{"formula": "Hf3Te4", "sg": "P63/m", "xc": "r²SCAN", "elongation of the equilibrium crystal shape": 1.19, "Wulff shape flatness": 1, "Wulff-averaged surface energy [J m-2]": 0.62, "energy of formation for a particle 5 nanometres in size [eV/atom]": -0.734, "sphericity of the Wulff shape": 0.96, "relative area of the {0001} form in the equilibrium morphology [%]": 0.0}